DFT results

compound; space group; case; measured; functional; result
orthorhombic Ca1 I3 Tl1; Cmcm; start: r²SCAN; -; G0W0@r2SCAN; "least direct gap by G0W0 from r2SCAN 5.31 eV; excess of the least direct gap over the band gap by G0W0 from r2SCAN 0.19 eV"
cubic Hg8 Nb1 Ti1; Pm-3m; -; -; DFT (r2SCAN); "largest atomic moment 1.90 μB; magnetisation 0.23 T; size of the spin polarisation at Fermi level 41 %; lead of parallel spins over the best other order 96 meV per magnetic atom"
TbNiGa2; Cmmm; -; -; DFT (PBE); "shear modulus 51.1 GPa; Young's modulus 130 GPa"
CuFe2Sn2O6(OH)4; P21/c; -; -; PBE0; calculated band gap 4.32 eV
ScMgIn; P3m1; (10-12) surface; -; DFT (r2SCAN); surface energy 0.95 J/m2
monoclinic Mn1 O5 Sr4; P21/m; -; -; r2SCAN+U; calculated band gap 3.11 eV
bridgmanite (MgSiO3); Pnma; -; MgSiO3 (enstatite, Pbca): band gap = 8.8 eV (300 K, normal-incidence specular reflectance); DD-r2SCANH; calculated band gap 9.97 eV
In3GaAl2O9; Cm; -; -; DFT (r2SCAN); bulk modulus 203 GPa
Lu4BiO4Br; Imma; -; -; hybrid DFT (HSE06); calculated band gap 1.68 eV
monoclinic Cu2 F7 Na1 Pb1; Cc; -; -; DFT (r2SCAN); formation energy -2.23 eV/atom
monoclinic Ga1 N5 O14; C2; -; -; r2SCAN+rVV10; magnetic moment 0.00 μB/atom
orthorhombic Hg3 Rb2 Te4; Ibam; -; -; DFT (PBE); "density 6.04 g/cm³; energy above competing phases 12 meV/atom; cohesive energy 1.80 eV/atom"
rhombohedral In3 Na3 Se4 Te2; R3m; -; -; DFT (r2SCAN); volume 26.2 Å³/atom
tetragonal Hf1 O1 Se1; P4/nmm; -; -; DFT (r2SCAN); "density 8.64 g/cm³; energy above competing phases 59 meV/atom; cohesive energy 6.53 eV/atom"
alpha-lead(II) fluoride; -; -; density = 8240 kg/m³, or 8.24 g/cm³ (orthorhombic, 298 K), cohesive energy = 244.2 kcal/mol (PbCl2 type); DFT (r2SCAN); "density 7.71 g/cm³; energy above competing phases 48 meV/atom; cohesive energy 4.03 eV/atom"
RbBBrF3; C2/m; -; -; r2SCAN+rVV10; magnetic moment 0.00 μB/atom